Simulation summary

Formula & System & Functional & Remark & Result \\
\hline
bond scission of adsorbed SiH$_{3}$Cl that gives SiH$_{3}$* and Cl* on molybdenum (111) & - & harmonic transition-state theory on r2SCAN+rVV10//rev-vdW-DF2 & the same calculation in rev-vdW-DF2 missed its lab check on barriers; it probably has a faster way to split & log10 of the forward rate constant in s⁻¹ (200 °C) 12.1; log10 of the forward rate constant in s⁻¹ (300 °C) 12.2; log10 of the forward rate constant in s⁻¹ (400 °C) 12.3; log10 of the backward rate constant in s⁻¹ (300 °C, per site at unit coverages) -7.9; log10 of the reaction probability per collision from the gas (300 °C) 0.0 \\
reaction Ru(chd)(CO)3* → Ru(cyclo[CH2CHCHCHCHCH])(CO)3* + H* on Ru(0001) precovered with 10.1 H per nm² & 1.59 nm² cell, chd: 1,3-cyclohexadiene & harmonic transition-state theory on RPBE//rev-vdW-DF2 & the search may have missed a lower arrangement of the layer; may be too fast, as any rise to the separated fragments isn't counted & log10 of the forward rate constant in s⁻¹ (200 °C) 3.3; log10 of the forward rate constant in s⁻¹ (300 °C) 5.2; log10 of the forward rate constant in s⁻¹ (400 °C) 6.6; log10 of the reaction probability per collision from the gas (300 °C, if the layer doesn't block it) -11.4 \\
reaction Ti(CH3CH(CH3)O)2* → Ti(CH3CH(CH3)O)(CH3C(CH3)O)* + H* on Si-terminated C54-TiSi2(111) & - & harmonic transition-state theory on r2SCAN+rVV10//rev-vdW-DF2 & the same calculation in rev-vdW-DF2 missed its lab check on barriers; the barrier may be too low, as DFT didn't follow the whole path & log10 of the forward rate constant in s⁻¹ (200 °C) 2.1; log10 of the forward rate constant in s⁻¹ (300 °C) 4.1; log10 of the forward rate constant in s⁻¹ (400 °C) 5.5; log10 of the backward rate constant in s⁻¹ (300 °C, per site at unit coverages) 6.6 \\
the reaction RhCl(PF3)* → RhCl* + PF3* on Rh(111) precovered with 4.0 CO per nm² & 1.01 nm² cell & harmonic transition-state theory on r2SCAN+rVV10//rev-vdW-DF2 & the same calculation in rev-vdW-DF2 missed its lab check on clean surfaces' barriers; the slab's lower magnetic state isn't used & log10 of the forward rate constant in s⁻¹ (200 °C) 6.8; log10 of the forward rate constant in s⁻¹ (300 °C) 7.8; log10 of the forward rate constant in s⁻¹ (400 °C) 8.5; log10 of the backward rate constant in s⁻¹ (300 °C, per site at unit coverages) 7.0 \\
reaction Ir(MeCp)(chd)* → Ir(chd)* + (MeCp)* on Ir(111) precovered with 5.0 O per nm² & 1.61 nm² cell, chd: 1,3-cyclohexadiene & harmonic transition-state theory on optB88-vdW//rev-vdW-DF2 & the same calculation in rev-vdW-DF2 missed its lab check on clean surfaces' barriers; the barrier may be too high, as the path starts above the reactants' lowest state; DFT didn't follow the whole path; may be too fast, as any rise to the separated fragments isn't counted & log10 of the forward rate constant in s⁻¹ (200 °C) 5.7; log10 of the forward rate constant in s⁻¹ (300 °C) 7.1; log10 of the forward rate constant in s⁻¹ (400 °C) 8.0 \\
elementary step Al(N(CH$_{3}$)$_{2}$)Br$_{2}$* → Br* + Al(N(CH$_{3}$)$_{2}$)Br* on the Al termination of Al$_{3}$Ta(110) & - & harmonic transition-state theory on optB88-vdW//rev-vdW-DF2 & the same calculation in rev-vdW-DF2 missed its lab check on barriers & log10 of the forward rate constant in s⁻¹ (200 °C) 7.2; log10 of the forward rate constant in s⁻¹ (300 °C) 8.2; log10 of the forward rate constant in s⁻¹ (400 °C) 8.8; log10 of the backward rate constant in s⁻¹ (300 °C, per site at unit coverages) 11.2; log10 of the reaction probability per collision from the gas (300 °C) 0.0 \\